First-principles data

Re/1T-ZrS$_{2}$ monolayer (single adatom) | rev-vdW-DF2 (remark: the same calculation in r2SCAN+rVV10 missed its lab check on barriers) | hopping diffusion barrier in the easiest direction: 0.759 eV
lone Mn ad-atom on Ni(100) | r²SCAN+rVV10 (remark: this method missed its lab check on barriers) | hopping diffusion barrier in the easiest direction: 0.510 eV
lone Ga ad-atom directly on TiN(100), with no layer in between | rev-vdW-DF2 (remark: the same calculation in r2SCAN+rVV10 missed its lab check on barriers; the program warned about an electronic state) | hopping diffusion barrier in the easiest direction: 0.299 eV
a single P adatom on monolayer h-BN | r²SCAN+rVV10 (remark: this method missed its lab check on barriers; functionals disagree on its spin) | hopping diffusion barrier in the easiest direction: 0.004 eV